We ran ωB97M-V//ωB97X-D3(BJ) on the gas-phase ligand exchange GaH2(CH3) + AlH3 → GaH3 + AlH2(CH3) (remark: not checked against measurements) and found that its molar reaction enthalpy ΔrH at T = 298 K is -12.5 kJ/mol, its ΔG_rxn (100 °C, 1 bar) is -12.9 kJ/mol, its ΔG_rxn (200 °C, 1 bar) is -13.0 kJ/mol, its ΔG_rxn (300 °C, 1 bar) is -13.1 kJ/mol and its ΔG_rxn (400 °C, 1 bar) is -13.3 kJ/mol.
We ran transition-state theory on RPBE with r2SCAN+rVV10's prefactor on a single W adatom on Mo(110) with Ru in a quarter of its top layer (remark: not checked against measurements; the added element's arrangement is assumed) and found that its adatom hop rate per path along the easy diffusion direction at 25 °C is 1.1e-06 s⁻¹, its adatom hop rate per path along the easy diffusion direction at 100 °C is 0.0053 s⁻¹, its adatom hop rate per path along the easy diffusion direction at 250 °C is 81 s⁻¹ and its adatom hop rate per path along the easy diffusion direction at 400 °C is 17000 s⁻¹.
When a Zn atom (bonded to 5 O at 1.95 to 2.25 Å) in a-In–Ga–Zn–O with cation ratio In:Ga:Zn = 2:1:3 (defect-free quenched configuration #4) is calculated with LAK on r2SCAN geometries (remark: such values missed their lab check; a learned potential made the glass), the ⁶⁷Zn NQCC (C_Q) is 27.8 MHz.
When a magnesium–oxygen defect pair (Mg_C–O_C) in diamond (C) (defect charge 0, total spin 1, approximate point group Cs) is calculated with PBEsol on HSE06 geometries (remark: such values missed their lab check; the ground state is unsure; not corrected for spin contamination), the DSS is -2315 MHz and the magnitude of the spin-spin contribution to the fine-structure parameter E is 199 MHz.
When the reaction AlH2(N(CH3)3)* → AlH(N(CH3)3)* + H* on Al-terminated D023-ZrAl3(110) is calculated with r2SCAN+rVV10//rev-vdW-DF2 (remark: the same calculation in rev-vdW-DF2 missed its lab check), the energy barrier for the surface reaction from the adsorbed initial state is 0.43 eV.
We ran r2SCAN on copper at the coincidence-lattice interface of rhodium (111) with the nitrogen-terminated (0001) face of WC-type TaN (one solute per 1.00 nm² of interface, lattice-matched at 16:13 surface cells with a 13.9° twist, mismatch strain of 1.5% and 1.5% taken up by TaN) (remark: not checked against measurements; an idealized interface, with no sites tried inside the TaN; the host has moments that may be an artifact; the fracture surfaces are metastable) and found that its solute segregation energy to the free TaN fracture surface relative to a substitutional site in bulk Rh (negative if bound) is 0.21 eV.
When a palladium interstitial defect (Pd_i) in In4AsP3 (space group P-43m) (atomically ordered alloy) is calculated with HSE06, the shortest Pd–P bond length, q = 0 is 2.51 Å.
We ran LC-ωPBE-D3(BJ)/SMD//B3LYP-D4 on the aqueous cleavage of the Si-H bond of SiF3-H by OH⁻ with N(CH3)4⁺ (associative mechanism, 3 additional explicit waters, preformed etchant complex at 1 mol/L) (remark: this method missed its lab check) and found that its Gibbs energy change from the separated reactants to the first intermediate (adduct) at 25 °C is -81.3 kJ/mol, its G(INT2, adduct) − G(separated reactants) at 25 °C is -48.1 kJ/mol, its Gibbs energy of the third transition state relative to the separated reactants (Si-H breaks and 3 H transfers, 25 °C) is 17.5 kJ/mol and its product-complex free energy at 25 °C, referenced to the free reactants is -160.2 kJ/mol.
We ran r2SCAN-D4//ωB97X-D3(BJ) on the reactant complex of the gas-phase protolysis Ir(hfac)(CO)2 + N2H4 → Ir(NH2NH)(CO)2 + Hhfac (singlet; Hhfac: hexafluoroacetylacetone (enol), hfac: hexafluoroacetylacetonate) (remark: not checked against measurements) and found that its enthalpy relative to the separated reactants at 298 K is -29.4 kJ/mol.
When the band of the antisymmetric Si-N stretch of NH bonded to two Si (one mode per cell) at the reacting site after the step N-H* + SiH3(NiPr2) → N-SiH3* + HNiPr2 on β-Si3N4(0001) with 6.0 NH2 and 6.0 NH per nm² (1.5 nm² cell) is calculated with PBEsol (remark: such values missed their lab check in r2SCAN+rVV10; the product may have lower forms), the vibrational frequency in the harmonic approximation is 930 cm-1.
We ran PBEsol on the band of the Ga-O stretch of OH bonded to Ga (one mode per cell) at the reacting site before the step O-AlCl2* + H2O → O-AlCl(OH)* + HCl (earlier: AlCl3 monomer binds at O-H and loses Cl as HCl) on amorphous InGaZnO4 with 6.9 OH/nm² (1.2 nm² per periodic cell) (remark: not checked against measurements; one small patch, and a learned potential made the glass) and found that its IR intensity per cell with the field normal to the surface is 5.7 km/mol.
We ran DD-r2SCAN on an arsenic-for-oxygen substitution (As_O) in wurtzite ZnO (total magnetic moment 1 μB for q = +4 and 0 μB for q = +3) (remark: it has rearranged away from the named sites; one charge is never the lowest (negative U); the same atoms are lower as another defect; an unsure charge correction) and found that its configuration-coordinate difference ΔQ between the q = +4 and q = +3 equilibrium geometries is 3.65 amu^½ Å and its peak atomic displacement for the +4/+3 charge-state pair is 0.24 Å.